Calculated properties

crystal; space group; theory; result
Pd2Zr2Ca; #139; hybrid DFT (HSE06); "density of states within about 0.2 eV of the Fermi level 0.388 states/eV per atom; shear modulus (Hill average) 30.60 GPa; Young's modulus (Hill average) 82.31 GPa; elastic constant C11 147.8 GPa; elastic constant C12 61.39 GPa; elastic constant C13 72.39 GPa"
Zr4O; #221; TASK; density of states within about 0.2 eV of the Fermi level 0.632 states/eV per atom